Formula	Method	Remark	Formation energy [eV per atom]	expt.
CsCl-type TiAl	r2SCAN+rVV10	doubtful: it includes the strain energy of another functional's geometry	-0.31	TiAl (δ): formation enthalpy -73.9 kJ/mol, or -0.383 eV/atom